Calculated properties

Crystal; Symmetry; Functional; Mean electron effective mass [electron masses]
Na₂ZrTeO₆; R3̄, no. 148; GGA-PBEsol; 0.52
BaSrSb₂O₆; Cm, no. 8; r²SCAN; 0.31